5-layer-thick MoS2 nanosheet stacked as AbA BcB CaC AbA BcB, atomic planes listed from the bottom, A/B/C for anions and a/b/c for cations by HSE06 on r2SCAN+rVV10 geometries (remark: not checked against measurements) → theoretical bandgap 1.4 eV
methylated amorphous SiO2 (a model of SiOCH), with 2.8 Si-CH3 and 1.4 OH per nm², reaction [C2H3O2]* + Ru(tmm)(CO)3 → [C2H3O2]Ru(tmm)(CO)2* + CO (Ru(tmm)(CO)3 = tricarbonyl(trimethylenemethane)ruthenium) at a full inhibitor layer of acetic acid (bound by AcOH + OH* → C2H3O2* + H2O; 0.7 per nm²), 1.45 nm² cell by r2SCAN+rVV10 (remark: an unconfirmed saddle; one patch of a glass that a learned potential made; the slab may have a lower form) → dTS(Ru–O), reacting atoms 2.69 Å, dTS(Ru–C), reacting atoms 2.86 Å
Mo(CO)4/Mo5Si3(110) (Si-terminated) by rev-vdW-DF2 (remark: this method missed its lab check) → E_form using solid Mo and CH4, H2O and H2 gases as references 5.65 eV
SiCO glass without hydrogen (carbon content 9 at.%, represented by Si42C10O64), one HCl molecule, most favorable site in one cell, center to nearest glass atom 3.26 Å before insertion, shortest contact after insertion 2.03 Å for H–O by r2SCAN on r2SCAN+rVV10 geometries (remark: not checked against measurements; the glass is a bond-switching model; for the intact gas, which may also react with the glass) → insertion energy (from the gas phase, negative when bound) -0.23 eV